First-principles data

formula	symmetry	system	method	computed band gap [eV]
Ti₄FeCoIn₂ intermetallic	P-1	-	HSE06	0.00
MgCdY₂As₂O₂	P-4m2	-	PBEsol	1.08
Bi3Te4	R-3m	sheet, 1 layer	v2-sregTM	0.00
MgCuAgI₄ (magnesium copper silver iodide)	I-4	-	r2SCAN	2.40
Co₄AgSe₈ (cobalt silver selenide)	F-43m	(001) facet, 14.9 Å film	HSE06	0.00
ordered Cd₀.₇₅Hg₀.₂₅S(110) surface	Pmn2₁	10.8 Å film	HSEsol	2.23
Sc₂Ge₂Se₅(010) surface	Cm	8.2 Å film	HSE06	2.03
Na₄HgP₂ (sodium mercury phosphide)	R-3m	(11-20) facet, 9.9 Å film	revTPSS	1.00